Calculated properties

Rb3Pb2Br5Cl2 (I4/mmm) by r²SCAN+rVV10 -> ab-plane hole mass 0.21 m0
K2LiNp3S8 (P1, No. 1) by r²SCAN+rVV10 -> m*h (∥ [110]) 3.0 m0, hole effective mass mh* at 6° to the [1−10] axis 3.8 m0, hole effective mass at 6° from the normal to the ab plane 14 m0
Ca2PtO4 (Pbca, No. 61) by DFT (r2SCAN) -> hole mass along the b-axis 2.1 m0, hole eff. mass (c direction) 2.2 m0, effective mass of holes in the a direction 2.5 m0
LiMnO2 (Pmmn) by r²SCAN+U -> hole mass along the b-axis 0.42 m0, effective mass of holes in the a direction 2.3 m0, hole eff. mass (c direction) 50 m0